DFT results

Q: What does r2SCAN give for Co3NiAl4 (space group Im-3m) (remark: doubtful: it includes the strain energy of another functional's geometry)?
A: The energy relative to the composition-weighted average of NiAl and CoAl in their Pm-3m forms is 0.264 meV/atom.